- Ge4Mg3Te12Zn (space group Pm): PET-OMAD-S (machine-learned potential) (remark: doubtful: the cell and its end members may not have kept one structure) E_mix (ref. MgGeTe3 and ZnGeTe3, both Pm) 4.483 meV per atom